Compound	Symmetry	System	Theory	net spin magnetisation per cell [μB]	Largest local spin magnetic moment μ$_{spin}$ [μB]
monoclinic NiC$_2$N$_2$S$_2$	C2/m	Pt$_{Ni}$ defect, substituted fraction x = 1/4	rVV10	6	1.330